[HSE06] SiO2-on-Si3N4 structure, added Na atom (bonded to 6 O at 2.37 to 2.73 Å; 2.9 Å into the amorphous SiO2 from the interface) at interstitial Na (charge +1; 2.9 Å into the amorphous SiO2 from the interface) in a stack (remark: one small model of the interface): IAO partial charge on Na in the ground state = 0.84 e